Relaxed structures from a DFT study of interstitial O near the interface of HfO2/SiO2 on Si0.75Ge0.25(001) strained to Si

They can include metastable forms and reference structures, such as a clean host or a free molecule. Learned potentials proposed many of the starting structures, and made any amorphous part.

A periodic cell (Ge22H4Hf33O131Si100, charge -1, net moment 1 μB), relaxed in r2SCAN:
290
Lattice="10.8885 0 0 0 10.8885 0 1.0626 -0.3853 38.1647" pbc="T T T"
O 2.854 2.772 0.065
O 8.326 8.133 0.116
Si 4.058 3.871 0.232
Si 9.485 9.276 0.213
Si 1.609 1.754 0.339
Si 2.014 7.066 0.307
Si 4.087 9.389 0.284
Si 7.217 6.985 0.416
Si 7.514 1.806 0.502
Si 9.155 3.567 0.496
Ge 2.843 0.058 1.54
Si 0.26 8.145 1.5
Si 8.528 0.056 1.642
Si 5.688 2.782 1.608
Si 3.084 5.514 1.645
Ge 5.603 8.187 1.638
Ge 8.319 5.391 1.735
Ge 0.082 2.758 1.773
Si 4.312 1.377 2.934
Ge 1.575 4.215 3.003
Si 9.832 6.789 2.955
Si 1.537 9.523 2.969
Ge 7.037 9.619 2.979
Si 6.93 4.093 3.135
Si 4.354 6.809 3.116
Si 9.784 1.292 3.181
Ge 2.952 2.734 4.35
Ge 8.43 8.155 4.336
Si 5.626 0.051 4.369
Si 8.362 2.713 4.417
Si 0.217 5.512 4.43
Si 2.929 8.203 4.362
Si 5.669 5.478 4.506
Si 0.281 10.841 4.46
Si 6.989 1.375 5.748
Si 1.582 6.858 5.748
Si 1.609 1.362 5.792
Si 4.28 4.107 5.773
Si 9.751 4.097 5.77
Si 7.072 6.827 5.809
Si 9.763 9.519 5.764
Si 4.301 9.555 5.76
Ge 8.373 0.005 7.114
Si 0.227 2.726 7.129
Ge 5.625 2.722 7.136
Ge 2.928 5.483 7.138
Si 5.691 8.197 7.124
Si 2.983 0.048 7.151
Si 8.431 5.474 7.155
Ge 11.084 8.149 7.157
Si 9.757 1.367 8.498
Si 1.563 4.095 8.514
Ge 7.019 4.123 8.53
Si 4.372 6.813 8.493
Si 7.022 9.538 8.539
Ge 1.585 9.569 8.526
Si 4.311 1.369 8.576
Si 9.743 6.797 8.584
Si 5.711 0.028 9.913
Si 11.04 0.001 9.882
Ge 8.38 2.687 9.924
Si 2.965 2.793 9.879
Si 11.122 5.436 9.902
Si 5.656 5.48 9.924
Ge 3.034 8.177 9.881
Si 8.37 8.184 9.916
Si 1.558 1.391 11.099
Si 9.717 4.121 11.248
Si 1.661 6.779 11.215
Si 4.342 4.112 11.332
Si 6.992 6.848 11.281
Si 9.703 9.537 11.327
Si 4.389 9.566 11.269
Si 7.028 1.325 11.385
Ge 2.959 0.107 12.482
Ge 11.051 2.649 12.503
Si 11.211 8.159 12.511
Si 5.688 2.729 12.736
Si 3.01 5.527 12.674
Ge 8.361 5.493 12.662
Si 8.335 -0.049 12.812
Ge 5.671 8.197 12.755
Ge 1.605 4.027 13.825
Si 1.633 9.583 13.831
Si 9.975 6.765 13.892
Si 9.762 1.328 14.041
Si 4.281 1.352 14.043
Si 7.005 4.117 14.128
Si 4.23 6.913 14.194
Ge 6.93 9.585 14.388
O 9.406 7.835 15.013
Si 2.639 2.487 15.208
Si 10.986 5.146 15.183
Si 0.526 0.173 15.252
Si 8.715 2.981 15.303
Si 5.861 5.761 15.43
Si 3.203 8.769 15.354
Si 4.961 10.46 15.404
O 1.578 1.347 15.714
O 9.838 4.097 15.785
O 7.115 6.729 15.85
Si 8.057 8.048 15.87
H 0.805 5.804 16.304
O 8.157 2.226 16.65
O 3.018 3.315 16.561
O 11.127 10.275 16.672
H 5.218 0.005 16.81
O 2.381 8.642 16.814
O 5.159 5.401 16.866
O 8.579 8.182 17.418
Si 1.189 9.387 17.654
Si 2.553 3.413 18.103
O 6.43 3.505 18.104
Si 7.847 2.717 18.157
O 1.033 4.029 18.236
O 9.968 5.971 18.162
Si 5.302 4.649 18.277
Si 9.671 7.547 18.443
O 11.09 8.321 18.376
O 9.192 3.511 18.645
O 2.634 1.937 18.738
O 3.795 4.249 18.77
Si 10.459 4.546 18.794
O 1.898 10.29 18.806
O 7.505 1.473 19.112
O 5.936 5.572 19.456
Si 2.024 0.774 19.66
O 8.983 7.701 19.925
O 11.415 1.295 20.045
O 6.675 10.061 20.162
Si 7.531 0.545 20.421
O 10.678 4.776 20.375
O 9.117 0.242 20.664
O 2.895 0.579 21.007
Si 6.373 5.186 20.971
Si 10.385 1.038 21.236
O 7.818 4.536 21.258
Si 9.177 7.989 21.496
Hf 5.993 8.786 21.482
O 5.263 4.159 21.598
O 6.376 6.652 21.689
O 7.041 1.231 21.794
O 3.224 5.756 21.835
O 10.324 8.978 21.842
Hf 9.706 4.468 21.996
O 4.14 8.219 22.048
O 10.022 2.424 22.078
O 2.829 3.14 22.314
O 9.328 6.579 22.341
O 1.534 7.711 22.32
O 7.823 8.559 22.296
Si 3.865 4.362 22.352
O 11.08 0.301 22.505
Si 2.995 7.186 22.541
O 5.392 10.26 22.738
Hf 3.124 1.036 22.92
O 11.275 4.804 23.318
Hf 0.697 9.247 23.323
O 2.594 9.961 23.447
Hf 7.547 6.617 23.536
Hf 6.567 0.841 23.686
O 4.88 1.936 23.733
O 1.593 1.815 23.915
O 3.821 4.585 24.013
O 6.44 4.982 23.996
Hf 10.429 1.542 24.131
O 8.836 4.843 24.144
O 8.398 1.961 24.173
O 3.322 7.202 24.216
O 5.851 7.595 24.232
Hf 4.427 9.194 24.305
Hf 1.831 3.825 24.35
O 11.446 7.83 24.839
Hf 10.405 6.033 24.896
O 10.635 10.603 24.906
O 8.705 7.445 24.975
O 6.21 10.137 25.054
O 3.707 0.315 25.241
Hf 7.48 3.587 25.186
Hf 5.012 5.903 25.163
O 10.986 3.063 25.433
O 1.357 5.477 25.633
O 6.557 1.661 25.699
Hf 4.512 2.179 25.871
O 2.698 3.013 26.08
O 5.564 3.996 26.114
Hf 2.135 7.308 26.187
O 3.698 8.756 26.206
O 6.682 6.258 26.493
O 3.733 6.008 26.682
O 8.59 9.766 26.693
O 9.783 5.992 26.78
Hf 6.799 -0.252 26.92
O 1.447 0.766 27.027
Hf 8.281 7.58 26.963
O 1.265 9.112 27.045
Hf 10.508 10.412 26.964
O 7.979 3.744 27.075
Hf 3.011 10.463 27.083
O 9.913 1.444 27.203
Hf 0.928 2.705 27.333
O 4.685 0.891 27.524
O 6.486 8.806 27.725
Hf 6.495 4.905 28.063
O 1.928 6.895 28.246
O 9.956 7.94 28.196
O 7.255 1.126 28.352
O 10.375 3.904 28.369
Hf 8.864 2.485 28.547
O 2.223 3.786 28.495
O 4.884 3.681 28.651
Hf 3.369 5.463 28.672
O 8.01 6.161 28.718
Hf 9.944 5.844 28.919
O 5.211 6.388 29.014
O 2.756 9.709 29.047
O 10.606 10.327 29.045
Hf 0.818 8.502 29.152
Hf 5.583 1.875 29.363
O 0.911 1.86 29.518
O 7.287 3.459 29.569
Hf 5.755 8.323 29.557
O 5.401 10.477 29.825
O 3.716 1.497 30.058
O 11.055 6.923 30.283
O 9.264 1.869 30.44
Hf 2.346 2.96 30.37
O 7.371 8.194 30.533
O 2.889 5.105 30.555
Hf 3.601 10.355 30.692
Hf 10.887 0.48 30.757
O 9.526 4.654 30.901
O 4.394 8.462 31.057
O 0.895 9.35 31.059
O 5.838 2.495 31.4
Hf 7.914 3.232 31.563
O 1.936 0.843 31.766
O 1.041 3.672 31.822
Si 10.561 4.488 32.122
Si 7.698 8.392 32.104
O 3.489 3.367 32.238
O 7.059 4.921 32.23
Hf 11.151 7.854 32.316
O 9.867 0.088 32.445
O 2.379 7.198 32.426
O 9.158 7.828 32.368
O 7.451 9.94 32.473
Hf 2.498 5.17 32.633
Si 4.822 2.588 32.678
O 7.787 1.692 32.789
O 11.22 5.798 32.789
O 6.486 7.579 32.918
O 3.197 9.823 32.865
O 4.252 1.099 33.035
Si 8.393 0.235 33.089
O 4.712 5.93 33.104
Hf 4.04 7.937 33.13
Si 2.737 0.463 33.156
O 9.736 3.572 33.217
Si 6.362 5.925 33.253
O 5.435 3.306 34.007
O 11.184 8.714 34.097
O 1.914 0.769 34.471
O 2.429 5.179 34.589
O 8.246 0.05 34.709
O 7.176 5.825 34.661
Si 9.965 3.42 34.884
O 3.401 7.592 34.98
O 11.496 2.873 35.204
O 8.772 2.49 35.413
O 9.626 4.902 35.416
O 9.248 7.458 35.392
O 3.477 2.536 35.471
Si 5.105 2.789 35.54
Si 10.745 8.129 35.532
Si 1.947 1.954 35.594
Si 8.479 6.05 35.624
Si 2.426 6.43 35.615
Si 7.792 1.223 35.727
O 6.179 1.55 35.667
O 11.805 6.958 35.876
O 5.445 3.789 36.78
O 10.815 9.204 36.772
O 1.859 1.265 37.052
O 2.838 5.858 37.077
O 7.867 5.976 37.122
O 8.121 0.758 37.224
H 5.802 9.572 37.238
H 10.711 3.61 37.337
O 4.039 7.903 37.961

A periodic cell (Ge22H4Hf33O131Si100), relaxed in r2SCAN:
290
Lattice="10.8885 0 0 0 10.8885 0 1.0626 -0.3853 38.1647" pbc="T T T"
O 2.855 2.712 0.083
O 8.323 8.082 0.139
Si 4.056 3.815 0.231
Si 9.483 9.224 0.213
Si 1.601 1.701 0.325
Si 2.009 7.008 0.293
Si 4.088 9.333 0.287
Si 7.212 6.932 0.41
Si 7.51 1.75 0.485
Si 9.153 3.513 0.488
Ge 2.834 0 1.535
Si 0.255 8.084 1.498
Si 8.516 -0.002 1.641
Si 5.686 2.717 1.608
Si 3.073 5.452 1.643
Ge 5.597 8.123 1.646
Ge 8.311 5.33 1.73
Ge 0.075 2.693 1.771
Si 4.306 1.312 2.932
Ge 1.569 4.147 3
Si 9.824 6.725 2.953
Si 1.533 9.46 2.968
Ge 7.032 9.553 2.979
Si 6.929 4.026 3.132
Si 4.344 6.741 3.119
Si 9.775 1.23 3.18
Ge 8.42 8.088 4.341
Si 5.619 -0.022 4.375
Si 8.354 2.648 4.431
Ge 2.945 2.667 4.354
Si 0.21 5.441 4.433
Si 2.918 8.136 4.374
Si 5.663 5.397 4.514
Si 0.268 10.773 4.469
Si 1.606 1.293 5.798
Si 6.983 1.299 5.756
Si 4.272 4.027 5.786
Si 9.748 4.026 5.779
Si 1.573 6.783 5.757
Si 7.065 6.751 5.813
Si 9.755 9.441 5.773
Si 4.296 9.48 5.771
Si 0.228 2.655 7.147
Si 5.678 8.112 7.142
Ge 8.361 10.809 7.127
Si 2.975 -0.03 7.175
Ge 5.617 2.637 7.158
Ge 2.92 5.408 7.153
Si 8.425 5.395 7.177
Ge 11.074 8.069 7.178
Si 9.755 1.282 8.5
Si 1.565 4.021 8.536
Ge 7.009 4.042 8.544
Si 4.347 6.741 8.523
Si 7.019 9.441 8.549
Ge 1.582 9.482 8.547
Si 4.306 1.283 8.611
Si 9.733 6.719 8.618
Si 11.035 -0.085 9.902
Ge 8.372 2.593 9.92
Si 2.962 2.725 9.913
Si 5.645 5.4 9.946
Si 11.13 5.359 9.942
Ge 3.01 8.095 9.936
Si 5.696 10.785 9.94
Si 8.35 8.1 9.957
Si 1.561 1.303 11.112
Si 9.713 4.013 11.238
Si 1.644 6.707 11.296
Si 6.96 6.765 11.324
Si 4.386 9.446 11.343
Si 7.035 1.201 11.361
Si 4.338 4.049 11.371
Si 9.696 9.454 11.355
Ge 2.96 0.031 12.513
Ge 11.047 2.558 12.508
Ge 8.348 5.374 12.636
Si 11.169 8.088 12.593
Si 5.699 2.594 12.686
Si 3.023 5.469 12.762
Si 8.333 10.753 12.841
Ge 5.648 8.063 12.88
Ge 1.597 3.935 13.817
Si 9.91 6.635 13.908
Si 1.618 9.531 13.867
Si 7.113 3.876 14.043
Si 9.795 1.222 14.058
Si 4.289 1.292 14.057
Si 4.143 6.865 14.391
Ge 6.929 9.517 14.427
O 9.199 7.523 15.084
Si 2.655 2.443 15.219
O 6.112 4.557 15.152
Si 11.002 5.064 15.175
Si 0.555 0.13 15.284
Si 8.783 2.861 15.326
Si 3.165 8.772 15.413
Si 4.964 10.42 15.434
O 1.608 1.3 15.751
O 9.87 4.015 15.799
Si 5.582 5.843 15.994
Si 7.966 8.01 15.989
O 6.834 6.873 16.245
H 0.828 5.767 16.263
O 3.028 3.335 16.53
O 8.138 2.216 16.684
O 11.111 10.251 16.695
H 5.229 -0.017 16.831
O 2.379 8.662 16.887
O 8.641 8.286 17.448
Si 1.198 9.436 17.72
O 6.452 3.695 18.021
Si 2.571 3.513 18.076
O 9.993 6.045 18.143
Si 7.818 2.824 18.153
O 1.039 4.097 18.202
Si 5.318 4.865 18.165
Si 9.696 7.609 18.484
O 11.117 8.389 18.486
O 9.192 3.586 18.614
O 3.793 4.449 18.634
O 2.696 2.075 18.788
Si 10.465 4.61 18.778
O 1.921 10.416 18.789
O 7.398 1.644 19.162
O 5.926 5.718 19.423
Si 2.057 0.888 19.667
O 8.966 7.726 19.944
O 0.558 1.406 20.046
O 6.676 10.15 20.152
Si 7.522 0.642 20.415
O 10.684 4.833 20.358
O 9.125 0.359 20.566
Si 6.366 5.283 20.929
O 2.922 0.643 21.006
Si 10.383 1.124 21.204
O 7.814 4.63 21.209
O 5.257 4.246 21.547
Si 9.166 8.049 21.508
Hf 5.993 8.868 21.473
O 6.373 6.732 21.681
O 7.076 1.271 21.826
O 3.21 5.821 21.812
O 10.312 9.049 21.82
Hf 9.694 4.536 21.976
O 4.145 8.281 22.049
O 10.003 2.495 22.061
O 2.846 3.196 22.297
Si 3.868 4.432 22.325
O 1.533 7.785 22.291
O 7.814 8.632 22.301
O 9.328 6.645 22.358
O 11.051 0.364 22.475
Si 2.989 7.25 22.524
O 5.372 10.332 22.738
Hf 3.143 1.093 22.919
O 11.27 4.855 23.297
Hf 0.691 9.31 23.303
O 2.586 10.024 23.439
Hf 7.531 6.668 23.532
Hf 6.566 0.886 23.706
O 4.885 1.997 23.75
O 1.592 1.868 23.883
O 3.818 4.655 23.986
O 6.435 5.028 23.981
Hf 10.425 1.598 24.108
O 8.83 4.887 24.127
O 8.396 2.011 24.18
O 3.308 7.259 24.201
O 5.841 7.64 24.238
Hf 1.834 3.879 24.325
Hf 4.418 9.24 24.295
O 11.44 7.881 24.814
O 10.633 -0.23 24.885
Hf 10.398 6.083 24.874
O 8.695 7.487 24.971
O 6.214 10.172 25.05
O 3.713 0.358 25.24
Hf 7.481 3.636 25.179
Hf 5.007 5.945 25.154
O 10.991 3.108 25.414
O 1.351 5.524 25.609
O 6.56 1.696 25.713
Hf 4.52 2.218 25.892
O 2.703 3.055 26.05
O 5.561 4.035 26.097
Hf 2.127 7.35 26.166
O 3.694 8.798 26.195
O 6.684 6.281 26.486
O 3.723 6.047 26.666
O 8.597 9.795 26.688
O 9.781 6.024 26.763
Hf 6.81 -0.228 26.917
Hf 10.512 10.455 26.943
O 1.452 0.804 27.01
Hf 8.279 7.604 26.959
O 1.259 9.145 27.034
O 7.977 3.772 27.072
Hf 3.009 10.494 27.081
O 9.917 1.483 27.19
Hf 0.925 2.741 27.307
O 4.68 0.909 27.526
O 6.486 8.831 27.717
Hf 6.49 4.926 28.055
O 1.917 6.922 28.23
O 9.947 7.956 28.201
O 7.259 1.145 28.351
O 10.377 3.931 28.359
Hf 8.865 2.513 28.541
O 2.228 3.806 28.474
O 4.888 3.676 28.618
Hf 3.352 5.493 28.651
O 8.006 6.177 28.712
Hf 9.94 5.868 28.909
O 5.201 6.401 29
O 2.753 9.73 29.037
O 10.606 10.353 29.026
Hf 11.697 8.525 29.141
Hf 5.587 1.891 29.363
O 0.91 1.881 29.508
Hf 5.752 8.335 29.549
O 7.283 3.476 29.567
O 5.401 10.485 29.819
O 3.718 1.51 30.057
O 11.055 6.939 30.278
O 9.263 1.887 30.433
Hf 2.348 2.976 30.351
O 2.89 5.12 30.537
O 7.365 8.189 30.528
Hf 10.886 0.499 30.742
Hf 3.602 10.366 30.684
O 9.522 4.664 30.899
O 0.887 9.365 31.048
O 4.393 8.47 31.051
O 5.84 2.501 31.399
Hf 7.915 3.241 31.556
O 1.933 0.851 31.757
O 1.044 3.687 31.807
Si 10.562 4.497 32.114
Si 7.693 8.399 32.096
O 3.491 3.38 32.225
O 7.059 4.927 32.229
Hf 11.145 7.865 32.301
O 9.867 0.093 32.43
O 2.375 7.21 32.419
O 9.153 7.841 32.367
O 7.444 9.951 32.451
Hf 2.497 5.181 32.611
Si 4.817 2.596 32.671
O 7.791 1.701 32.79
O 11.217 5.808 32.783
O 6.485 7.588 32.92
O 3.195 9.83 32.859
O 4.244 1.11 33.035
Si 8.392 0.239 33.069
Si 2.731 0.468 33.145
O 4.709 5.938 33.094
Hf 4.036 7.944 33.122
O 9.746 3.571 33.212
Si 6.358 5.934 33.245
O 5.426 3.305 34.008
O 11.183 8.702 34.1
O 1.906 0.765 34.463
O 2.426 5.165 34.572
O 8.249 0.037 34.69
O 7.167 5.824 34.659
Si 9.966 3.41 34.873
O 3.4 7.58 34.979
O 11.495 2.866 35.214
O 8.78 2.475 35.415
O 9.621 4.886 35.419
O 9.245 7.441 35.404
O 3.476 2.519 35.486
Si 5.103 2.77 35.532
Si 10.746 8.105 35.526
Si 1.942 1.942 35.587
Si 8.473 6.032 35.615
Si 2.427 6.411 35.598
Si 7.795 1.207 35.706
O 6.183 1.536 35.66
O 11.808 6.939 35.883
O 5.442 3.753 36.792
O 10.808 9.171 36.784
O 1.85 1.239 37.045
O 2.837 5.818 37.061
O 7.859 5.943 37.117
O 8.119 0.725 37.205
H 5.815 9.517 37.25
H 10.718 3.565 37.338
O 4.04 7.847 37.973

A periodic cell (Ge22H4Hf33O131Si100, charge -2), relaxed in r2SCAN:
290
Lattice="10.8885 0 0 0 10.8885 0 1.0626 -0.3853 38.1647" pbc="T T T"
O 2.796 2.814 0.07
O 8.262 8.178 0.109
Si 4.01 3.901 0.236
Si 9.435 9.305 0.212
Si 1.56 1.786 0.345
Si 1.957 7.097 0.315
Si 4.022 9.429 0.291
Si 7.165 7.018 0.411
Si 7.464 1.836 0.513
Si 9.096 3.601 0.505
Si 0.195 8.172 1.506
Ge 2.784 0.096 1.552
Si 8.477 0.087 1.645
Si 5.629 2.811 1.611
Si 3.029 5.547 1.647
Ge 5.542 8.218 1.631
Ge 8.255 5.427 1.74
Ge 10.913 2.789 1.773
Si 4.246 1.419 2.945
Ge 1.508 4.257 3.004
Si 9.757 6.828 2.968
Si 1.466 9.563 2.972
Ge 6.971 9.656 2.977
Si 6.858 4.132 3.136
Si 4.283 6.853 3.116
Si 9.72 1.331 3.185
Ge 8.349 8.193 4.346
Si 5.556 0.087 4.369
Ge 2.88 2.774 4.355
Si 8.29 2.753 4.411
Si 0.144 5.552 4.433
Si 2.856 8.246 4.359
Si 0.209 -0.009 4.461
Si 5.589 5.518 4.498
Si 6.915 1.417 5.745
Si 1.505 6.907 5.747
Si 1.527 1.409 5.795
Si 4.206 4.15 5.775
Si 9.668 4.141 5.769
Si 6.968 6.87 5.811
Si 4.219 9.601 5.761
Si 9.687 9.562 5.766
Ge 8.297 0.05 7.11
Si 2.903 0.097 7.146
Ge 5.545 2.758 7.131
Si 11.028 2.773 7.128
Ge 2.85 5.531 7.129
Si 8.331 5.518 7.138
Si 5.587 8.238 7.135
Ge 11.004 8.194 7.159
Si 9.673 1.413 8.503
Si 1.478 4.155 8.501
Ge 6.932 4.166 8.524
Si 4.252 6.866 8.518
Ge 1.5 9.63 8.526
Si 6.934 9.587 8.526
Si 4.222 1.416 8.576
Si 9.63 6.847 8.559
Si 5.619 0.064 9.897
Si 10.959 0.058 9.89
Ge 8.292 2.731 9.925
Si 2.872 2.85 9.862
Si 5.561 5.522 9.906
Si 11 5.486 9.859
Ge 2.894 8.222 9.916
Si 8.283 8.243 9.902
Si 1.47 1.463 11.108
Si 9.659 4.151 11.236
Si 1.417 6.87 11.226
Si 6.91 6.886 11.244
Si 4.226 4.178 11.315
Si 4.31 9.597 11.263
Si 9.6 9.61 11.328
Si 6.926 1.369 11.37
Ge 2.9 0.176 12.452
Ge 10.97 2.697 12.551
Ge 8.315 5.549 12.601
Si 2.8 5.592 12.569
Si 11.003 8.241 12.636
Si 5.583 2.777 12.702
Ge 5.593 8.201 12.732
Si 8.248 0.014 12.803
Si 1.54 9.695 13.807
Ge 1.501 4.119 13.865
Si 4.229 1.381 14.038
Si 7.034 4.104 14.008
Si 3.947 7.032 14.035
Si 9.685 1.348 14.097
Si 9.685 6.888 14.054
Ge 6.955 9.521 14.35
O 4.578 5.972 15.114
Si 2.6 2.556 15.209
Si 10.861 5.255 15.213
Si 0.488 0.237 15.295
Si 8.65 3.032 15.322
Si 3.131 8.87 15.275
Si 4.969 10.457 15.358
Si 6.034 5.475 15.582
Si 8.191 7.82 15.638
O 1.514 1.438 15.732
O 9.762 4.153 15.812
O 6.998 6.737 15.905
H 0.728 5.876 16.324
O 3.061 3.318 16.573
O 7.951 2.428 16.677
O 11.147 10.298 16.709
H 5.182 -0.006 16.774
O 2.393 8.667 16.763
O 5.724 4.766 16.986
O 8.856 8.011 17.146
Si 1.228 9.379 17.654
Si 2.62 3.354 18.123
O 10.041 5.871 18.217
Si 7.933 2.574 18.284
O 1.111 3.979 18.264
Si 9.774 7.464 18.375
O 11.183 8.256 18.356
Si 5.461 4.366 18.496
O 2.674 1.866 18.729
O 9.296 3.388 18.689
O 6.488 3.143 18.775
O 3.877 4.148 18.816
Si 10.537 4.452 18.848
O 1.954 10.236 18.824
O 7.884 1.13 18.983
O 6.009 5.489 19.53
Si 2.073 0.721 19.681
O 9.038 7.705 19.833
O 0.558 1.215 20.051
O 6.765 9.934 20.137
Si 7.651 0.395 20.402
O 10.764 4.683 20.422
O 9.195 0.093 20.839
O 2.937 0.548 21.03
Si 6.452 5.092 21.044
Si 10.469 0.952 21.285
O 7.892 4.44 21.329
Si 9.252 7.929 21.429
Hf 6.061 8.693 21.477
O 7.068 1.182 21.686
O 5.331 4.069 21.657
O 6.445 6.571 21.73
O 10.429 8.878 21.805
O 3.313 5.682 21.877
Hf 9.784 4.4 22.046
O 4.199 8.152 22.035
O 10.117 2.348 22.111
O 9.378 6.513 22.271
O 1.607 7.622 22.344
O 7.913 8.494 22.258
O 2.862 3.093 22.353
Si 3.932 4.284 22.404
O 11.205 0.232 22.537
Si 3.074 7.119 22.56
O 5.504 10.174 22.71
Hf 3.151 0.99 22.967
Hf 0.764 9.17 23.318
O 11.346 4.776 23.352
O 2.66 9.886 23.446
Hf 7.64 6.584 23.538
Hf 6.637 0.814 23.616
O 4.956 1.888 23.675
O 1.626 1.778 23.971
O 6.512 4.956 24.017
O 8.45 1.934 24.138
O 3.899 4.502 24.067
Hf 10.484 1.488 24.165
O 8.908 4.821 24.156
O 3.409 7.144 24.231
O 5.934 7.569 24.226
Hf 4.502 9.164 24.298
Hf 1.888 3.779 24.392
Hf 10.479 5.987 24.938
O 11.518 7.778 24.854
O 10.674 10.541 24.916
O 8.788 7.421 24.978
O 6.253 10.132 25.035
O 3.74 0.308 25.201
Hf 7.531 3.548 25.191
Hf 5.083 5.886 25.175
O 11.013 3.041 25.454
O 6.605 1.647 25.665
O 1.423 5.441 25.678
Hf 4.549 2.173 25.81
O 2.729 2.984 26.136
O 5.627 3.986 26.144
Hf 2.205 7.288 26.207
O 3.756 8.742 26.201
O 6.731 6.262 26.503
O 3.805 5.995 26.702
O 8.617 9.749 26.692
O 9.829 5.969 26.806
Hf 6.813 -0.253 26.901
O 1.47 0.743 27.033
Hf 8.326 7.58 26.964
O 1.315 9.091 27.046
Hf 10.54 10.374 26.972
O 8.03 3.734 27.078
Hf 3.061 10.464 27.054
O 9.939 1.414 27.2
Hf 0.965 2.683 27.354
O 4.746 0.884 27.497
O 6.522 8.8 27.725
Hf 6.534 4.896 28.063
O 10.007 7.943 28.185
O 7.288 1.117 28.345
O 1.986 6.889 28.261
O 10.404 3.885 28.388
Hf 8.894 2.463 28.539
O 2.238 3.79 28.522
O 4.905 3.714 28.683
Hf 3.426 5.443 28.689
O 8.051 6.157 28.725
Hf 9.979 5.829 28.923
O 5.258 6.393 29.03
O 2.791 9.709 29.037
O 10.64 10.315 29.056
Hf 0.869 8.492 29.151
Hf 5.602 1.866 29.331
O 0.935 1.847 29.524
Hf 5.779 8.33 29.547
O 7.312 3.444 29.56
O 5.426 10.489 29.829
O 3.733 1.499 30.041
O 11.085 6.922 30.286
O 9.287 1.861 30.445
Hf 2.365 2.956 30.38
O 7.397 8.211 30.527
O 2.916 5.108 30.572
Hf 3.622 10.36 30.683
Hf 10.908 0.473 30.759
O 9.541 4.652 30.906
O 4.417 8.469 31.058
O 0.933 9.347 31.064
O 5.852 2.497 31.394
Hf 7.927 3.225 31.55
O 1.96 0.847 31.765
O 1.053 3.673 31.829
Si 10.574 4.49 32.128
Si 7.716 8.392 32.099
O 3.499 3.361 32.246
O 7.07 4.915 32.223
Hf 11.168 7.856 32.312
O 2.391 7.201 32.429
O 9.174 7.823 32.362
O 9.883 0.082 32.452
O 7.468 9.935 32.489
Hf 2.511 5.17 32.635
Si 4.841 2.589 32.673
O 7.802 1.69 32.787
O 11.233 5.799 32.794
O 6.501 7.574 32.905
O 3.215 9.827 32.871
O 4.273 1.102 33.043
Si 8.408 0.236 33.094
O 4.721 5.931 33.1
Hf 4.054 7.941 33.121
Si 2.757 0.467 33.156
O 9.743 3.579 33.223
Si 6.371 5.922 33.24
O 5.439 3.316 34.007
O 11.18 8.729 34.092
O 1.92 0.779 34.464
O 2.438 5.19 34.595
O 8.251 0.063 34.717
O 7.179 5.826 34.653
Si 9.961 3.432 34.888
O 3.412 7.601 34.977
O 11.492 2.883 35.206
O 8.765 2.505 35.416
O 9.623 4.914 35.422
O 9.244 7.467 35.387
O 3.472 2.542 35.47
Si 5.098 2.802 35.538
Si 10.739 8.144 35.526
Si 1.941 1.961 35.589
Si 8.473 6.06 35.622
Si 2.428 6.447 35.612
Si 7.785 1.238 35.728
O 6.172 1.564 35.666
O 11.805 6.979 35.866
O 5.421 3.801 36.783
O 10.791 9.217 36.77
O 1.835 1.276 37.047
O 2.818 5.881 37.083
O 7.844 5.996 37.113
O 8.097 0.779 37.23
H 5.729 9.614 37.242
H 10.652 3.642 37.344
O 3.963 7.952 37.972
